DFT results

Within HSE06 on r2SCAN geometries, an O atom (bonded to 2 In and 2 Ga; 3.13 Å from the defect) at an O vacancy holding one H (charge +1; as H on metal; the missing O was bonded to 1 In, 1 Ga and 1 Zn; nearest metals Ga at 1.8 Å, In at 2.1 Å, Zn at 2.3 Å, Ga at 3.1 Å and In at 3.7 Å) in amorphous 3:2:1 indium-gallium-zinc oxide (remark: such values missed their lab check; a learned potential made the glass) is found to have an oxygen-17 quadrupolar coupling C_Q of -3.28 MHz.
Within LAK on r2SCAN geometries, an O atom (bonded to 2 Ga and 1 Zn; 2.66 Å from the defect) at interstitial H (charge -1; as H on metal; nearest metals Zn at 1.6 Å, Ga at 1.7 Å, Ga at 3.1 Å, Zn at 3.2 Å and Zn at 3.4 Å) in amorphous gallium-zinc oxide (1:5 Ga:Zn) (remark: such values missed their lab check; a learned potential made the glass; usually not the lowest form at this charge; the sign means little, as η is near 1) is found to have an oxygen-17 quadrupolar coupling C_Q of 4.43 MHz.
Within HSE06 on r2SCAN geometries, an O atom (bonded to 3 Ga; 2.84 Å from the defect) at an O vacancy (charge 0; the missing O was bonded to 1 In and 2 Ga; nearest metals In at 1.3 Å, Ga at 1.6 Å, In at 3.5 Å, Ga at 3.5 Å and Ga at 3.5 Å) in amorphous indium-gallium oxide (1:1 In:Ga) (remark: such values missed their lab check; a learned potential made the glass; includes a lasting rearrangement of the glass) is found to have an oxygen-17 quadrupolar coupling C_Q of 5.95 MHz.
An O atom (bonded to 1 In, 1 Ga and 2 Zn; 2.55 Å from the defect) at an O vacancy (charge +2; the missing O was bonded to 2 Ga and 2 Zn; nearest metals Ga at 2.1 Å, Zn at 2.2 Å, Zn at 2.3 Å, Ga at 2.4 Å and In at 3.4 Å) in amorphous InGaZnO₄ quenched at 3 K/ps was studied in HSE06 on r2SCAN geometries (remark: such values missed their lab check; a learned potential made the glass), where its oxygen-17 quadrupolar coupling C_Q equals -3.85 MHz.
Within DFT (r2SCAN), an O atom (bonded to 2 In and 1 Ga at 1.83 to 2.17 Å) in amorphous 2:3:1 indium-gallium-zinc oxide (pristine, quenched model 7) (remark: such values missed their lab check; a learned potential made the glass) is found to have an oxygen-17 quadrupolar coupling C_Q of 5.37 MHz and an asymmetry parameter η of the electric field gradient tensor of 0.56.
Within DFT (r2SCAN), an O atom (neighbours In at 2.08 Å (which has 5 O), In at 2.22 Å (6 O), In at 2.44 Å (5 O), In at 2.52 Å (5 O); 3.9 Å from the defect) at an O vacancy holding two H (charge 0; as two H on metals; the missing O was bonded to 3 In and 1 Zn; nearest metals In at 2.1 Å, In at 2.1 Å, Zn at 2.3 Å, In at 2.5 Å and Zn at 2.9 Å) in amorphous 3:1:1 indium-gallium-zinc oxide (remark: such values missed their lab check; a learned potential made the glass) is found to have an oxygen-17 quadrupolar coupling C_Q of -3.44 MHz and an asymmetry parameter η of the electric field gradient tensor of 0.51.
Within HSE06 on r2SCAN geometries, an O atom (bonded to 1 In and 2 Ga; 3.74 Å from the defect) at an O vacancy (charge +2; the missing O was bonded to 1 In and 2 Ga; nearest metals Ga at 2.1 Å, In at 2.3 Å, Ga at 3.1 Å, Ga at 3.5 Å and In at 3.6 Å) in amorphous indium-gallium oxide (1:5 In:Ga) (remark: such values missed their lab check; a learned potential made the glass) is found to have an oxygen-17 quadrupolar coupling C_Q of 4.10 MHz.
Within LAK on r2SCAN geometries, an O atom (bonded to 3 In and 1 Zn; 2.62 Å from the defect) at interstitial H (charge -1; as a hydroxyl; nearest metals Zn at 2.3 Å, Zn at 2.4 Å, Zn at 2.7 Å, In at 2.7 Å and In at 3.0 Å) in amorphous indium-zinc oxide (2:1 In:Zn) (remark: such values missed their lab check; a learned potential made the glass; it may ionize in a larger cell; metals trap two of the electrons, and in HSE06 such forms are almost never as stable as charge +1) is found to have an oxygen-17 quadrupolar coupling C_Q of 2.25 MHz.
Within DFT (r2SCAN), an O atom (bonded to 3 In and 1 Ga; 3.29 Å from the defect) at interstitial H (charge +1; as a hydroxyl; nearest metals Zn at 2.5 Å, Ga at 2.5 Å, Zn at 2.5 Å, In at 2.7 Å and In at 2.7 Å) in amorphous 2:1:2 indium-gallium-zinc oxide (remark: such values missed their lab check; a learned potential made the glass; includes a lasting rearrangement of the glass) is found to have an oxygen-17 quadrupolar coupling C_Q of 2.02 MHz and an asymmetry parameter η of the electric field gradient tensor of 0.57.
An O atom (bonded to 3 In; to 3 In and 1 Ga without the defect; 1.70 Å from the defect) at an O vacancy (charge +2; the missing O was bonded to 4 In; nearest metals In at 2.1 Å, In at 2.2 Å, In at 2.4 Å, In at 2.6 Å and In at 3.5 Å) in amorphous indium-gallium oxide (3:1 In:Ga) was studied in LAK on r2SCAN geometries (remark: such values missed their lab check; a learned potential made the glass; the structure isn't a minimum in HSE06), where its oxygen-17 quadrupolar coupling C_Q equals 4.59 MHz.
Within DFT (r2SCAN), an O atom (bonded to 2 In and 1 Ga; 3.84 Å from the defect) at an O vacancy with one H 3.1 Å away (charge -1; as H on metal; the missing O was bonded to 3 Ga; the metals nearest to the vacant site are Ga at 1.6 Å, Ga at 2.3 Å, Ga at 2.6 Å, Ga at 3.0 Å and Zn at 3.2 Å) in amorphous 1:4:1 indium-gallium-zinc oxide (remark: such values missed their lab check; a learned potential made the glass; it may ionize in a larger cell; metals trap two of the electrons, and in HSE06 such forms are almost never as stable as charge +1; includes a lasting rearrangement of the glass) is found to have an oxygen-17 quadrupolar coupling C_Q of 5.54 MHz and an asymmetry parameter η of the electric field gradient tensor of 0.29.
Within LAK on r2SCAN geometries, an O atom (bonded to 4 In; 3.65 Å from the defect) at an O vacancy (charge 0; the missing O was bonded to 3 In; nearest metals In at 1.9 Å, In at 2.0 Å, In at 2.3 Å, In at 2.5 Å and In at 3.4 Å) in amorphous In2O3 (remark: such values missed their lab check; a learned potential made the glass; it may ionize in a larger cell; includes a lasting rearrangement of the glass; the sign means little, as η is near 1) is found to have an oxygen-17 quadrupolar coupling C_Q of 1.81 MHz.
An O atom (bonded to 3 Ga at 1.83 to 1.95 Å) in amorphous-phase Ga₂O₃ (pristine, quenched model 6) was studied in DFT (r2SCAN) (remark: such values missed their lab check; a learned potential made the glass), where its oxygen-17 quadrupolar coupling C_Q equals 4.91 MHz and its asymmetry parameter η of the electric field gradient tensor equals 0.77.
An O atom (bonded to 4 In; 3.64 Å from the defect) at interstitial H (charge -1; as a hydroxyl; nearest metals Zn at 2.6 Å, In at 2.6 Å, In at 2.7 Å, In at 2.8 Å and In at 2.8 Å) in amorphous indium-zinc oxide (5:1 In:Zn) was studied in DFT (r2SCAN) (remark: such values missed their lab check; a learned potential made the glass; it may ionize in a larger cell; metals trap two of the electrons, and in HSE06 such forms are almost never as stable as charge +1; includes a lasting rearrangement of the glass), where its oxygen-17 quadrupolar coupling C_Q equals -1.16 MHz and its asymmetry parameter η of the electric field gradient tensor equals 0.61.
Within HSE06 on r2SCAN geometries, an O atom (bonded to 2 Ga and 2 Zn; 3.02 Å from the defect) at an O vacancy (charge +2; the missing O was bonded to 4 Zn; nearest metals Zn at 2.3 Å, Zn at 2.5 Å, Zn at 2.7 Å, Zn at 2.7 Å and Ga at 3.3 Å) in amorphous gallium-zinc oxide (1:1 Ga:Zn) (remark: such values missed their lab check; a learned potential made the glass) is found to have an oxygen-17 quadrupolar coupling C_Q of 2.77 MHz.
Within HSE06 on r2SCAN geometries, an O atom (bonded to 3 Ga; 3.33 Å from the defect) at interstitial H (charge +1; as a hydroxyl; nearest metals Ga at 2.3 Å, Ga at 2.5 Å, Ga at 2.5 Å, Ga at 2.7 Å and Zn at 2.8 Å) in amorphous gallium-zinc oxide (2:1 Ga:Zn) (remark: such values missed their lab check; a learned potential made the glass; includes a lasting rearrangement of the glass) is found to have an oxygen-17 quadrupolar coupling C_Q of 5.80 MHz.
An O atom (bonded to 3 In and 1 Ga at 1.90 to 2.41 Å) in amorphous 10:1:1 indium-gallium-zinc oxide (pristine, quenched model 6) was studied in HSE06 on r2SCAN geometries (remark: such values missed their lab check; a learned potential made the glass; the sign means little, as η is near 1), where its oxygen-17 quadrupolar coupling C_Q equals 2.43 MHz.
An O atom (bonded to 3 In and 1 Ga; 3.11 Å from the defect) at interstitial H (charge +1; as a hydroxyl; nearest metals Ga at 2.5 Å, In at 2.6 Å, Ga at 2.6 Å, In at 2.7 Å and In at 2.9 Å) in amorphous indium-gallium oxide (1:2 In:Ga) was studied in HSE06 on r2SCAN geometries (remark: such values missed their lab check; a learned potential made the glass), where its oxygen-17 quadrupolar coupling C_Q equals 1.43 MHz.
Within DFT (r2SCAN), an O atom (bonded to 1 Ga and 3 Zn; 3.60 Å from the defect) at an O vacancy (charge 0; the missing O was bonded to 2 Ga and 1 Zn; nearest metals Zn at 1.5 Å, Ga at 1.9 Å, Ga at 2.4 Å, Zn at 3.2 Å and Zn at 3.4 Å) in amorphous gallium-zinc oxide (1:2 Ga:Zn) (remark: such values missed their lab check; a learned potential made the glass) is found to have an oxygen-17 quadrupolar coupling C_Q of 3.42 MHz and an asymmetry parameter η of the electric field gradient tensor of 0.87.
Within HSE06 on r2SCAN geometries, an O atom (bonded to 2 In, 1 Ga and 1 Zn; 2.91 Å from the defect) at interstitial H (charge -1; as a hydroxyl; nearest metals Zn at 2.3 Å, Zn at 2.4 Å, Ga at 2.6 Å, In at 2.6 Å and In at 3.0 Å) in amorphous 1:3:2 indium-gallium-zinc oxide (remark: such values missed their lab check; a learned potential made the glass; metals trap two of the electrons, and in HSE06 such forms are almost never as stable as charge +1) is found to have an oxygen-17 quadrupolar coupling C_Q of 2.71 MHz.
An O atom (bonded to 2 In and 1 Zn; to 3 In and 1 Zn without the defect; 2.45 Å from the defect) at an O vacancy (charge +2; the missing O was bonded to 3 In; nearest metals In at 2.5 Å, In at 2.6 Å, In at 3.0 Å, Zn at 3.2 Å and Zn at 3.4 Å) in amorphous In-Ga-Zn oxide (In:Ga:Zn = 3:1:2) was studied in DFT (r2SCAN) (remark: such values missed their lab check; a learned potential made the glass), where its oxygen-17 quadrupolar coupling C_Q equals 5.50 MHz and its asymmetry parameter η of the electric field gradient tensor equals 0.31.
Within HSE06 on r2SCAN geometries, an O atom (bonded to 3 In; 3.10 Å from the defect) at an O vacancy holding one H (charge -1; as H on metal; the missing O was bonded to 1 In and 3 Zn; nearest metals Zn at 2.2 Å, Zn at 2.2 Å, Zn at 2.2 Å, In at 2.3 Å and Zn at 2.7 Å) in amorphous In-Zn oxide (In:Zn = 1:1) (remark: such values missed their lab check; a learned potential made the glass; it may ionize in a larger cell; metals trap two of the electrons, and in HSE06 such forms are almost never as stable as charge +1) is found to have an oxygen-17 quadrupolar coupling C_Q of 2.57 MHz.
Within HSE06 on r2SCAN geometries, an O atom (bonded to 1 In, 1 Ga and 1 Zn at 1.85 to 2.11 Å) in amorphous In-Ga-Zn oxide (In:Ga:Zn = 1:2:1) (defect-free, quenched sample 6) (remark: such values missed their lab check; a learned potential made the glass) is found to have an oxygen-17 quadrupolar coupling C_Q of 5.60 MHz.
An O atom (bonded to 1 In, 1 Ga and 1 Zn; to 1 In, 1 Ga and 2 Zn without the defect; 3.40 Å from the defect) at an O vacancy (charge +2; the missing O was bonded to 3 In and 1 Zn; nearest metals Zn at 2.4 Å, In at 2.4 Å, In at 2.5 Å, In at 2.7 Å and In at 2.9 Å) in amorphous 1:3:6 indium-gallium-zinc oxide was studied in DFT (r2SCAN) (remark: such values missed their lab check; a learned potential made the glass; includes a lasting rearrangement of the glass), where its oxygen-17 quadrupolar coupling C_Q equals 4.87 MHz and its asymmetry parameter η of the electric field gradient tensor equals 0.23.